{"compound": "Cl_i in a-In-Zn-O (In:Zn = 1:3)", "method": "HISS", "remark": "a learned potential made the glass; not checked against measurements; a lower hop is often missed; one hop doesn't show how mobile it is", "σ over sites of the minimum single-hop migration barrier, Cl at q = -1 [eV]": 0.59}